{"formula": "2D α-In2Se3-like AlGaSSe2 with the bottom-to-top atomic sequence Se-Al-S-Ga-Se", "case": "relative to the fourfold-metal-below polar form and on its lattice, a polar AbBaC stacking", "xc": "r²SCAN", "remark": "not checked against measurements; the polar form is unstable", "ΔE_tot w.r.t. the polar polymorph [meV per 5-atom cell]": 1.67}
{"formula": "2D In2Te3 monolayer of the α-In2Se3 structure type", "case": "in a form with sixfold metals and the middle anion centred (AbCaB), on its own relaxed lattice", "xc": "r2SCAN+rVV10", "remark": "not checked against measurements", "ΔE_tot w.r.t. the polar polymorph [meV per 5-atom cell]": 145.72}
{"formula": "2D α-In2Se3-like GaInSeTe2 with the bottom-to-top atomic sequence Te-Ga-Se-In-Te", "case": "top-tetrahedral reversed form strained to the lattice of the bottom-tetrahedral polar form", "xc": "LDA", "remark": "not checked against measurements; the gap closes away from the polar form, so it's sensitive to the k-mesh", "ΔE_tot w.r.t. the polar polymorph [meV per 5-atom cell]": 449.60}
{"formula": "an α-In2Se3-type monolayer of Ga2S2Se (S-Ga-Se-Ga-S from the bottom)", "case": "in a form with both metals fourfold, on its own relaxed lattice", "xc": "r²SCAN", "remark": "not checked against measurements", "ΔE_tot w.r.t. the polar polymorph [meV per 5-atom cell]": 47.75}